NiAl (nickel monoaluminide) [Pm-3m], solute Ca atoms, rich limits from the elemental reference phases or the onset of spontaneous vacancy formation, neglecting secondary compound phases; PBEsol on r²SCAN geometries (remark: the same calculation in r2SCAN missed its lab check; may not be converged with the cell's size; this route is in doubt); equilibrium activation energy for diffusion by the Ni vacancy mechanism, relative to its most stable site (Ni-rich limit) 6.25 eV; activation energy for Ni-vacancy-mediated diffusion at equilibrium under Al-rich conditions, referenced to the most stable site 2.90 eV
Ni3Si [Pm-3m], dissolved Ti, rich limits set by the pure elements or spontaneous vacancies, ignoring other compounds; PBEsol on r²SCAN geometries (remark: the same calculation in r2SCAN missed its lab check; this route is in doubt); equilibrium activation energy for diffusion by the Ni vacancy mechanism, relative to its most stable site (Ni-rich limit) 4.45 eV; activation energy for Ni-vacancy-mediated diffusion at equilibrium under Si-rich conditions, referenced to the most stable site 1.95 eV